First-principles data

* In2Zn3Y3 (space group Cmcm): r2SCAN meta-GGA atomic volume 22.8 Å^3/atom
* RhTlO2 (space group P2_1/m): r2SCAN+rVV10 atomic volume 14.9 Å^3/atom
* AgGdP4O12 (space group P2_1/c): r2SCAN meta-GGA atomic volume 12.9 Å^3/atom
* ScFe4Ge6 (space group Fmm2): r2SCAN meta-GGA atomic volume 14.9 Å^3/atom